Formula, Space group, Method, Computed electronic band gap [eV]
K₄Al₃Si₃O₁₂Cl, P4̄3n, an optimally tuned hybrid, 9.31